W2V2Se3Te5 (space group #156) (magnetic ordering: ferromagnetic) was studied in rev-vdW-DF2, where its average volume per atom equals 23.3 Å³ per atom.
Within HSE06 hybrid DFT, MgHgSeTe (space group #156) is found to have a calculated energy gap of 0.73 eV.